First-principles data

Formula, Space group, Case, Functional, Result
cubic ScF3, -, substitutional Zr on the Sc site, r²SCAN with HSE06 band edges, N_unpaired (q = +1) 0.00; N_unpaired (q = 0) 1
Ag2MgSiS4, I-4, "Al on Si's site, in the growth that favours it most", r²SCAN with HSE06 band edges, "formation energy (charge 0, Fermi level at VBM) 1.37 eV; formation energy (charge -1, Fermi level at VBM) 1.66 eV"